DFT results

free-standing (100) slab of cubic (Fm-3m) HfO2 with 6 cation layers, with 1 H2O taken up on each face per 25 Å² cell
functional: r2SCAN on r2SCAN+rVV10 geometries
remark: not checked against measurements; the film left that phase as it relaxed, and what it became depends on the search
surface excess energy per unit area relative to the parent crystal and gaseous H2O at 0 K, averaged over both sides: -0.171 J/m^2
energy with respect to the bulk monoclinic (P21/c) phase and isolated H2O at 0 K: 188.1 meV per cation

free-standing (111) slab of cubic (Fm-3m) ZrO2 with 5 cation layers, with 1 HF taken up on each face per 45 Å² cell
functional: one-shot HSE06 on r2SCAN+rVV10 orbitals and geometries
remark: not checked against measurements; the film left that phase as it relaxed, and what it became depends on the search
surface excess energy per unit area relative to the parent crystal and gaseous HF at 0 K, averaged over both sides: 0.080 J/m^2
energy with respect to the bulk monoclinic (P21/c) phase and isolated HF at 0 K: 196.6 meV per cation

freestanding (101)-oriented Hf0.5Zr0.5O2 thin film 8 cation layers thick, cut from the ferroelectric orthorhombic Pca2_1 phase, polar axis c, Hf and Zr in alternate planes, with 2 × (O replaced by 2 F) on each face per 37 Å² cell
functional: one-shot HSE06 on r2SCAN+rVV10 orbitals and geometries
remark: not checked against measurements; includes the effect of the field from its faces' net charge; it may have no barrier to the lower form; only metastable
slab excess energy over the bulk crystal and isolated HF and H2O at 0 K, divided by the combined area of both faces: -0.378 J/m^2
total energy referenced to the monoclinic (P21/c) bulk crystal and isolated HF and H2O at T = 0 K: -42.4 meV per cation

unsupported (0001) nanosheet of 6 cation layers taken from the wurtzite polymorph of ZnO (P6_3mc), 2×2 cell, with 1 × (NH2⁻ added on the positive face and H⁺ added on the negative face) per 36 Å² cell
functional: r2SCAN+rVV10
remark: not checked against measurements; unsure, as the film's gap is nearly or fully closed in r2SCAN+rVV10; includes the effect of the field from its faces' net charge
surface excess energy per unit area relative to the parent crystal and gaseous NH3 at 0 K, averaged over both sides: 1.233 J/m^2
total energy minus the energies of bulk wurtzite (B4, P63mc) and isolated NH3 at 0 K: 231.9 meV per cation